Simulation summary

Pb2ZrTiO6 (I4mm, No. 107), bismuth substituting for lead, 25% Bi doping; PBE; lattice constant a: 5.762 Å; lattice constant c: 8.449 Å; mean distance from the doped site to its 4 nearest neighbours: 2.381 Å; change in volume per atom: -0.359 %
SnSb2Te4, indium substituting for tin in a sheet, sublattice concentration 1/4; LDA; lattice constant a: 4.264 Å; height between the outermost atoms: 10.94 Å; mean distance from the doped site to its 6 nearest neighbours: 3.055 Å; change in area per atom: 0.017 %
moncheite (PtTe2); LDA; lattice constant a: 4.012 Å; lattice constant c: 5.044 Å; density: 10.63 g/cm³; mean distance to the nearest neighbour: 2.673 Å; shortest distance between two atoms: 2.673 Å [experimental value: a = 4.01, c = 5.2 Å (CdI2 type (C6)), density 9.8 g/cm³ (CdI2 type, single crystal, slightly Pt-deficient, trace S, hydrostatic weighing)]
high-temperature tetragonal NbPO5; PBE; lattice constant a: 6.486 Å; lattice constant c: 4.216 Å
AlPS4 (I222, No. 23), iodine substituting for sulfur, 4.17% I doping; rev-vdW-DF2; lattice constant a: 5.674 Å; lattice constant b: 5.732 Å; lattice constant c: 9.244 Å; mean distance from the doped site to its 2 nearest neighbours: 2.791 Å; change in volume per atom: 3.779 %
Hf3Ti2Se6Te4 (P3m1, No. 156); PBE+D3(BJ); lattice constant a: 3.691 Å; lattice constant c: 31.31 Å
MoS2, Ta substituting for Mo in a sheet, 1 in 12; PBE; lattice constant a: 3.202 Å; height between the outermost atoms: 3.139 Å; mean distance from the doped site to its 6 nearest neighbours: 2.456 Å; change in area per atom: 1.225 %
Sc2InAlO6 (R3); PBE; lattice constant a: 5.277 Å; lattice constant c: 28.34 Å; density: 4.776 g/cm³; mean distance to the nearest neighbour: 1.997 Å; mean distance from In to its 6 nearest neighbours: 2.216 Å
Al2NP (P3m1, No. 156); PBEsol; lattice constant a: 3.458 Å; lattice constant c: 5.771 Å; density: 2.749 g/cm³; mean distance to the nearest neighbour: 2.025 Å; mean distance from Al to its nearest neighbour: 1.975 Å
TaPbS2 (P6_3/mmc, No. 194), oxygen substituting for sulfur, 6.25% O doping; r2SCAN; lattice constant a: 3.341 Å; lattice constant c: 17.90 Å; mean distance from the doped site to its 3 nearest neighbours: 2.091 Å; change in volume per atom: -1.023 %
L10 NiFe (P4/mmm, No. 123); r2SCAN; lattice constant a: 2.513 Å; lattice constant c: 3.535 Å [experimental value: a = 2.533, c = 3.582 Å (tetrataenite, X-ray diffraction)]
PtNi2 (P-3m1, No. 164), aluminum substituting for nickel, 5.56% Al doping; PBEsol; lattice constant a: 2.629 Å; lattice constant c: 6.184 Å; mean distance from the doped site to its 12 nearest neighbours: 2.584 Å; change in volume per atom: 0.479 %